With r²SCAN, we obtain for D019 WIr3 (No. 194) a theoretical band gap of 0.00 eV.